Computed values

Crystal & System & Theory & Remark & Preferred charge state with E$_{F}$ at the top of the valence band of monoclinic HfO$_{2}$ [e] & Stable charge state for a Fermi level at the conduction band bottom of monoclinic HfO$_{2}$ [e] \\
\hline
oxygen vacancy with 2 incorporated hydrogen atoms near the interface of monoclinic HfO$_{2}$(001) on amorphous SiO$_{2}$ & 2.5 Å inside the m-HfO$_{2}$ layer, measured from interface 1 & HSE06 & one site in one model; shallow levels aren't counted; the passivant doesn't stay bonded at the defect; its depth differs with its charge & 4 & -2 \\